Calculated properties

trigonal Ni-Al compound Ni$_2$Al$_3$ (P-3m1, no. 164), interstitial I diffusion, kick-out ground state I_Al, highest-energy saddle point along [001], nearest neighbours of I: 6 Ni, 7 Al, Al host atoms displaced from lattice positions by r2SCAN → energy quantum of the softest of the three localised iodine vibrations with the host held fixed 12 meV, I LVM energy (middle of 3 modes, fixed host) 22 meV, energy of the highest of the three local vibrational modes of I in a frozen host lattice 22 meV